Calculated properties

[RPBE on r²SCAN+rVV10 geometries] parallel-plate capacitor of wurtzite-type Al0.67Sc0.33N(0001) with both Mo(110) plates grounded, 8 cation planes thick, ordered alloy with zigzag chains of the rarer cation, bcc Mo strained to fit the film, abrupt single-domain model, with W in place of the metal of the electrode's first plane at its top interface (remark: not checked against measurements): change in mean electron barrier of both interfaces on polarization reversal (Pup − P_down) = 0.07 eV, Eup − E_down per unit area = -0.25 J/m²
[HSE] 3C-SiC (F-43m), B on C's site next to N on C's site, 3C polytype, charge +1, spin 1/2, about Cs symmetry, nucleus: Si with 4 C at 1.88 to 1.90 Å, 4.76 Å from the atom with the most spin, mean of 2 alike (remark: the isotropic part lacks core polarization): ²⁹Si principal hyperfine coupling constant (smallest in magnitude) = 1.00 MHz, ²⁹Si principal hyperfine coupling constant (intermediate in magnitude) = 1.47 MHz, ²⁹Si A-tensor eigenvalue of greatest magnitude = -7.40 MHz
[LAK on r²SCAN geometries] In-Ga-O in the amorphous phase (In:Ga at. ratio 1:5), O atom (bonded to 1 In and 3 Ga; 3.06 Å from the defect) at interstitial H (charge -1; as a hydroxyl; nearest metals In at 2.5 Å, Ga at 2.6 Å, Ga at 2.6 Å, In at 3.0 Å and Ga at 3.2 Å) (remark: such values missed their lab check; a learned potential made the glass; metals trap two of the electrons, and in HSE06 such forms are almost never as stable as charge +1): electric quadrupole coupling constant C_Q of the O-17 nucleus = 3.74 MHz
[r²SCAN ΔSCF on r²SCAN+rVV10 geometries] amorphous SiO2 with a surface OH density of 4.1 nm⁻², surface O atom (bonded to Si, and to Ru of the adsorbate; 1.1 Å below the adsorbate-free surface's top heavy atom; one of 2 alike) beside the adsorbed product of the step O-H* + O-Ru(EtCp)* → (O)2Ru* + EtCpH (earlier: Ru(EtCp)(dmpd) binds at O-H and loses dmpd as Hdmpd; dmpd = 2,4-dimethylpentadienyl), surface coverage 0.69 nm⁻² (remark: its lab check passed, but had no case like this; one small patch, and a learned potential made the glass; the surface is metastable, as it has a lower form; the product may have lower forms): binding energy Eb of the oxygen 1s level with respect to the vacuum level of the surface without adsorbates (calibrated to one measured line) = 536.63 eV, O 1s core-level shift with respect to the substrate line = -1.57 eV, O 1s BE shift from the substrate line (initial-state part only) = -0.79 eV, final-state (screening) contribution to the O 1s binding energy shift from the substrate line = -0.78 eV
[harmonic transition-state theory on RPBE//rev-vdW-DF2] MoBr4* scission to MoBr3* + Br* on Si-terminated Mo3Si (110) precovered by 7.4 Br nm⁻², 1.35 nm² of surface per periodic cell (remark: may be too fast, as any rise to the separated fragments isn't counted): decadic logarithm of the reactive sticking coefficient at 300 °C in the absence of blocking by the layer = -51.3
[harmonic transition-state theory on rev-vdW-DF2] reaction Rh(EtCp)(cod)* → Rh(cyclo[CCH2CH2CHCHCH2CH2CH])(EtCp)* + H* on Rh(100), cod: 1,5-cyclooctadiene (remark: this method missed its lab check on barriers; the path may rise further; only an estimate, as no saddle converged; further bonds break past the saddle): log10 of the reaction probability per incident gas molecule at 300 °C = 0.0
[PBEsol + defect scattering theory] trigonal Pd2Al3 (P-3m1), N at a vacancy of Pd near Pd on Al's site, substituting one 2d Al atom (remark: not checked against measurements): direction-averaged residual resistivity per atomic percent in the dilute limit = 34.7 μΩ cm per at.%
[RPBE] diffusion of the interstitial N along the coincidence interface of RuAl(110) with Si-terminated 3C-SiC(111), 13:20 coincidence cell, rotation angle 16.1°, SiC strained by 0.8% and -1.3% (remark: the same calculation in r2SCAN missed its lab check; an idealized interface): migration barrier along [001] = 2.05 eV, migration barrier along [1-10] = 2.05 eV, lowest activation energy for migration along the boundary minus that in the bulk = 0.41 eV, migration barrier in the easiest direction minus the bulk's, plus the segregation energy = -0.87 eV
[r²SCAN+rVV10] N adsorbed on clean Ge(100)-p(2×2) with tilted dimers, 9.4 atoms/nm², reaction 1/2 N2(g) → N(surface), simulation cell with a 1.28 nm² cross-section parallel to the surface (remark: this method missed its lab check on metals; a rebuilt layer, which a real surface needn't reach): average reaction energy from 6.2 per nm² to this coverage = -0.07 eV
[r²SCAN+rVV10 with HSE06 band edges] Al4Sb3As (P-43m), Bi on Al's site, an ordered alloy: zero-phonon energy for electron capture at a centre of charge +1 = 0.80 eV, reorganization energy for electron capture by the q = +1 defect = 0.11 eV, mean phonon energy Eph for capture of an electron by the +1 charge state = 27 meV, lower limit of the Huang-Rhys parameter for electron capture at q = +1 = 4.2, classical energy barrier to non-radiative electron capture by the defect in charge state +1 = 1.03 eV, PL band width W(300 K) for electron capture by the +1 state = 0.19 eV
[RPBE//rev-vdW-DF2] adsorbed NbCl5 on the silicon-terminated (10-12) surface of NbSi2 already bearing 3.3 N(CH3)2 per square nanometer, 1.53 nm² of surface per periodic cell (remark: the same calculation in rev-vdW-DF2 missed its lab check on clean surfaces; the layer rearranges into a higher form than its reference, and a lower one may exist; the search may have missed a lower arrangement of the layer): adsorption energy, with more negative values meaning stronger binding = 1.13 eV
[RPBE//r²SCAN+rVV10] Ta(110) with a terrace F coverage of 0.8 nm⁻², etch step *Ta + *F → TaF(g) (the Ta is an adatom, and takes F from the terrace), simulation cell with a 1.23 nm² cross-section parallel to the surface (remark: not checked against measurements; a higher saddle may lie on the way): E_act = 0.75 eV, transition-state energy relative to the adsorbed products = 0.85 eV
[RPBE//r²SCAN+rVV10] Cl-terminated Si(111) with one Cl per top-layer Si atom, etch step Cl(g) → Cl (on the site's own Si), with the surface's Si-Si and Si-Si (the named bond) parted, and Si-Cl formed (the first reaction of Cl• near the Si-Si back bond of (*Si)2SiCl2; once the site has reacted with 1 Cl2), simulation cell with a 1.15 nm² cross-section parallel to the surface (remark: r2SCAN+rVV10 missed its lab check on barriers; an adsorbed atom starts beneath the surface; another bond may react more easily; includes the strain of a crowded layer; its electronic state is in doubt; semilocal DFT tends to lower or remove radicals' barriers): reverse activation barrier, Ea,rev = 3.21 eV
[G0W0 from r²SCAN + r²SCAN relaxation energies] Pb2ZrTiO6 (R3m), interstitial Pt (remark: a lower state may be missing; spin-orbit coupling matters here, and is left out; less sure for a partly filled d or f shell; a charge may not be stable; an unsure finite-size correction; the host's gap is unsure; not converged with the cell's size; not checked against measurements): (+5/+4) thermodynamic transition level above the valence band edge = 0.12 eV
[transition-state theory with Eckart tunneling on r²SCAN-D4//ωB97X-D3(BJ)] BCl2OCH3 + CH3OH → BCl(OCH3)2 + HCl (gas-phase protonolysis) (remark: the same calculation in ωB97M-V missed its lab check on rates): log₁₀ of the second-order rate constant (cm³ molecule⁻¹ s⁻¹) in the infinite-pressure limit at 100 °C = -16.5, log₁₀ of the second-order rate constant (cm³ molecule⁻¹ s⁻¹) in the infinite-pressure limit at 200 °C = -16.2, log₁₀ of the second-order rate constant (cm³ molecule⁻¹ s⁻¹) in the infinite-pressure limit at 300 °C = -15.9, log₁₀ of the second-order rate constant (cm³ molecule⁻¹ s⁻¹) in the infinite-pressure limit at 400 °C = -15.6
[PBEsol on HSE06 geometries] HfZrO4 (Pc), Ta dopant on a Hf site, polar orthorhombic phase, Hf and Zr in alternate (001) planes, charge 0, spin 1/2, about C1 symmetry, nucleus: Zr with 7 O at 2.04 to 2.26 Å, 3.92 Å from the atom with the most spin: spin density integrated over the atom's Voronoi cell = 0.015 electrons